{"formula": "cotunnite (PbCl2)", "sg": "Pnma", "case": "Sb substituting for Pb, 12.5% Sb", "xc": "RPBE", "total magnetic moment per cell [μ_B]": 0.999, "highest spin magnetic moment among all atomic sites [μ_B]": 0.344}
{"formula": "SnGeO4", "sg": "Pmn21", "case": "neutral Sn vacancy, 24-atom cell", "xc": "AM05", "total magnetic moment per cell [μ_B]": 4, "highest spin magnetic moment among all atomic sites [μ_B]": 0.575}
{"formula": "ordered Hf0.5Zr0.5Se2", "sg": "P-3m1, no. 164", "case": "point defect I_Se (site 4 of 4), on 1 of 24 sublattice sites", "xc": "PBE+D3(BJ)", "remark": "doubtful: the moment doesn't fit the electron count, so bands are partly filled on this k-mesh", "total magnetic moment per cell [μ_B]": 0.504, "highest spin magnetic moment among all atomic sites [μ_B]": 0.078}
{"formula": "MgCr2O4", "sg": "Fd-3m", "case": "Mn substituting for Cr, 25% Mn", "xc": "PBEsol", "remark": "not the ground state", "total magnetic moment per cell [μ_B]": 12.98, "highest spin magnetic moment among all atomic sites [μ_B]": 3.683}
{"formula": "β-trisilicon tetranitride", "case": "point defect S_N (site 1 of 2), on 1 of 16 sublattice sites", "xc": "PBEsol", "total magnetic moment per cell [μ_B]": 1, "highest spin magnetic moment among all atomic sites [μ_B]": 0.372}
{"formula": "Na2GeO3", "sg": "Cmc21", "case": "B substituting for Ge, 1 in 6", "xc": "revPBE+D3(BJ)", "total magnetic moment per cell [μ_B]": 1, "highest spin magnetic moment among all atomic sites [μ_B]": 0.391}
{"formula": "ordered Ge0.5Si0.5CrSe3", "case": "neutral point defect Ge_Cr in a sheet, 30 atoms per supercell", "xc": "LDA", "remark": "doubtful: the moment doesn't fit the electron count, so bands are partly filled on this k-mesh", "total magnetic moment per cell [μ_B]": 14.5, "highest spin magnetic moment among all atomic sites [μ_B]": 3.375}
{"formula": "hexagonal trisodium antimonide", "sg": "P6_3/mmc, no. 194", "case": "point defect Pb_Na (11-fold site), on 1 of 18 sublattice sites", "xc": "PBE", "total magnetic moment per cell [μ_B]": 1, "highest spin magnetic moment among all atomic sites [μ_B]": 0.181}
{"formula": "ordered YTa0.5Nb0.5O4", "sg": "P1, no. 1", "case": "point defect P_O (site 3 of 8), on 1 of 16 sublattice sites", "xc": "PW91", "total magnetic moment per cell [μ_B]": 1, "highest spin magnetic moment among all atomic sites [μ_B]": 0.219}
{"formula": "beta-N2SZr2", "case": "point defect As_S, with 12.5% arsenic", "xc": "r2SCAN", "remark": "doubtful", "total magnetic moment per cell [μ_B]": 0.438, "highest spin magnetic moment among all atomic sites [μ_B]": 0.143}
{"formula": "ordered CdS0.5Te0.25Se0.25", "sg": "Pmm2, no. 25", "case": "point defect Sb_Se, on 1 of 4 sublattice sites", "xc": "r2SCAN", "total magnetic moment per cell [μ_B]": 1, "highest spin magnetic moment among all atomic sites [μ_B]": 0.245}
{"formula": "ordered RbBr0.5I0.5", "sg": "P4/mmm, no. 123", "case": "neutral point defect V_Rb (next to 4 Br and 2 I), 32 atoms per supercell", "xc": "PBEsol", "remark": "doubtful: the moment doesn't fit the electron count, so bands are partly filled on this k-mesh", "total magnetic moment per cell [μ_B]": 0.604, "highest spin magnetic moment among all atomic sites [μ_B]": 0.074}
{"formula": "Al2PAs", "sg": "R3m", "case": "neutral Al vacancy (next to 1 As and 3 P), under -1% of biaxial strain in the (0001) plane ({111} on the underlying cubic axes), 28-atom cell", "xc": "rSCAN", "remark": "doubtful: the moment doesn't fit the electron count, so bands are partly filled on this k-mesh", "total magnetic moment per cell [μ_B]": 2.513, "highest spin magnetic moment among all atomic sites [μ_B]": 0.185}
{"formula": "C6Si5Sn", "sg": "P3m1, no. 156", "case": "point defect P_C (site 6 of 6), on 1 of 24 sublattice sites", "xc": "r2SCAN+D3(BJ)", "remark": "doubtful", "total magnetic moment per cell [μ_B]": 0.243, "highest spin magnetic moment among all atomic sites [μ_B]": 0.014}
{"formula": "ilmenite-type lithium metaniobate", "sg": "R-3, no. 148", "case": "point defect Zr_Nb, on 1 of 8 sublattice sites", "xc": "PBE", "total magnetic moment per cell [μ_B]": 1, "highest spin magnetic moment among all atomic sites [μ_B]": 0.076}
{"formula": "Al2AsGaSb2", "sg": "P3m1, no. 156", "case": "point defect Se_Sb (next to 1 Al and 3 Ga), on 1 of 8 sublattice sites", "xc": "RPBE+D3", "remark": "doubtful", "total magnetic moment per cell [μ_B]": 0.000, "highest spin magnetic moment among all atomic sites [μ_B]": 0.000}